Simulation summary

PET-OMAD-S (machine-learned potential) run on trigonal PdTeSe (P3m1, trigonal), bromine substituting for selenium (Br_Se), 1 of 9 replaced finished: ΔE_sub = 0.03 eV
DFT (PBE) run on tetragonal AlLaSi (I4_1md, tetragonal), germanium substituting for silicon (Ge_Si), 1 of 10 replaced (remark: doubtful: it includes the strain energy of another functional's geometry) finished: ΔE_sub = -0.07 eV
DFT (LDA) run on MgZnO2 (P3m1), Ag substituting for Zn, under +3% of biaxial strain in the (0001) plane, 1 in 9 (remark: doubtful: it includes the strain energy of another functional's geometry) finished: ΔE_sub = 3.83 eV
DFT (PBEsol) run on rhombohedral ordered Hf0.2Ti0.8N (R-3m, rhombohedral), oxygen substituting for nitrogen (O_N) (site 2 of 3), 1 of 20 replaced finished: ΔE_sub = -1.31 eV
PBE+D3(BJ) run on β-AuSe (C2/m, monoclinic), phosphorus substituting for selenium (P_Se), 1 of 18 replaced finished: ΔE_sub = 0.62 eV
PET-OMAD-S (machine-learned potential) run on trigonal GeSi5 (P-3m1, trigonal), bismuth substituting for germanium (Bi_Ge), 1 of 6 replaced finished: ΔE_sub = 1.57 eV
MACE-MPA-0 (machine-learned potential) run on rhombohedral NiCo3Si4 (R3, rhombohedral), gold substituting for nickel (Au_Ni), 1 of 4 replaced finished: ΔE_sub = 2.81 eV
DFT (PBEsol) run on AlScGaN3 (I4mm), Zn substituting for Ga, 1 in 5 finished: ΔE_sub = 1.55 eV
DFT (r2SCAN) run on stannite Cu2HgSiTe4 (I-42m), Ga substituting for Si, 1 in 4 finished: ΔE_sub = -0.75 eV
SevenNet-l3i5 (machine-learned potential) run on double perovskite AgBa2O6I, bromine substituting for iodine (Br_I), 1 of 4 replaced finished: ΔE_sub = 3.57 eV
SevenNet-l3i5 (machine-learned potential) run on rhombohedral ordered Ge0.125Si0.875 (R3, rhombohedral), arsenic substituting for silicon (As_Si) (site 1 of 3), -1.5% biaxial strain in the (0001) plane (cubic {111}), 1 in 28 substituted finished: ΔE_sub = -0.18 eV
DFT (r2SCAN) run on orthorhombic ordered W0.75Mo0.25O3 (Amm2, orthorhombic), fluorine substituting for oxygen (F_O) (site 1 of 5), 1 of 24 replaced (remark: doubtful: it includes the strain energy of another functional's geometry) finished: ΔE_sub = -1.14 eV
DFT (PBE) run on orthorhombic ordered Zr0.5Ti0.5WSi2 (Pmm2, orthorhombic), antimony substituting for silicon (Sb_Si) (next to 6 Si, 1 Ti, 3 W and 2 Zr), 1 of 16 replaced (remark: doubtful: it includes the strain energy of another functional's geometry) finished: ΔE_sub = 1.19 eV
DFT (r2SCAN) run on trigonal Ga5InN6 (P3m1, trigonal), carbon substituting for nitrogen (C_N) (site 1 of 6), 1 of 18 replaced finished: ΔE_sub = 3.50 eV
DFT (LDA) run on tetragonal Cr2NiO4 (I4_1/amd, tetragonal), antimony substituting for nickel (Sb_Ni), 1 of 4 replaced (remark: doubtful: it includes the strain energy of another functional's geometry) finished: ΔE_sub = 1.67 eV
revPBE+D3 run on delafossite InCuO2, lead substituting for copper (Pb_Cu), 1 of 7 replaced (remark: doubtful: it includes the strain energy of another functional's geometry) finished: ΔE_sub = 0.23 eV
DFT (r2SCAN) run on tetragonal Ga2InN3 (I-4m2, tetragonal), germanium substituting for gallium (Ge_Ga), (001) biaxial strain ε_∥ = +2% (ordered-cell indexing), 1 of 10 sublattice sites (remark: doubtful: it includes the strain energy of another functional's geometry) finished: ΔE_sub = 1.57 eV
DFT (PBEsol) run on Zr2AlC MAX phase (P63/mmc), B substituting for C, 1 in 8 finished: ΔE_sub = 1.36 eV
DFT (PBEsol) run on hexagonal WZrCS (P-6m2, hexagonal), bromine substituting for sulfur (Br_S) (next to 6 Zr), 1 of 8 replaced finished: ΔE_sub = 2.08 eV
DFT (PBE) run on tetragonal GaP (I-4m2, tetragonal), germanium substituting for phosphorus (Ge_P), doped at 1 in 16, biaxially strained by +2.4% in the (001) plane finished: ΔE_sub = 1.50 eV
DFT (PBEsol) run on cubic Al2CoO4 (Fd-3m, cubic), manganese substituting for cobalt (Mn_Co), 1 of 4 replaced (remark: doubtful) finished: ΔE_sub = -1.32 eV
MACE-MPA-0 (machine-learned potential) run on orthorhombic Sn4CuAg11 (Fmm2, orthorhombic), gallium substituting for tin (Ga_Sn) (site 1 of 2), 1 of 8 replaced finished: ΔE_sub = 0.04 eV
DFT (PBE) run on SnGe2Si2 (Cm), P substituting for Si (site 3 of 4), 1 in 12 (remark: doubtful) finished: ΔE_sub = 0.20 eV
PET-OMAD-S (machine-learned potential) run on rhombohedral Ti2CN (R-3m, rhombohedral), vanadium substituting for titanium, 1 of 14 replaced finished: ΔE_sub = 1.24 eV
DFT (PBEsol) run on chalcopyrite MgSiAs2, phosphorus substituting for arsenic (P_As), 1 of 16 replaced finished: ΔE_sub = -0.23 eV
DFT (LDA) run on orthorhombic PtSi, iridium substituting for platinum (Ir_Pt), 1 of 16 replaced (remark: doubtful: it includes the strain energy of another functional's geometry) finished: ΔE_sub = -0.36 eV
DFT (PBEsol) run on rock-salt ZrN (Fm-3m), Ti substituting for Zr, 1 in 16 finished: ΔE_sub = 0.43 eV
MACE-MPA-0 (machine-learned potential) run on NaCl-type NaI, lithium substituting for sodium (Li_Na), 1 of 16 replaced finished: ΔE_sub = 0.24 eV
PET-OMAD-S (machine-learned potential) run on rhombohedral NiCoSi4 (R-3m, rhombohedral), gallium substituting for silicon (Ga_Si) (4-fold site), 1 of 16 replaced finished: ΔE_sub = 0.30 eV
PET-OMat-S (machine-learned potential) run on YSe (I4/mmm), P substituting for Se, under -2.4% of biaxial strain in the (001) plane, 1 in 16 finished: ΔE_sub = -0.32 eV
WC run on rhombohedral AlGaO3 (R32, rhombohedral), tin substituting for aluminum (Sn_Al), 1 of 8 replaced (remark: doubtful: it includes the strain energy of another functional's geometry) finished: ΔE_sub = 6.00 eV
PBE+D3(BJ) run on trigonal ordered WSe1.25Te0.75 (P3m1, trigonal), gallium substituting for tungsten (Ga_W) (site 2 of 4), 1 of 12 replaced finished: ΔE_sub = 2.73 eV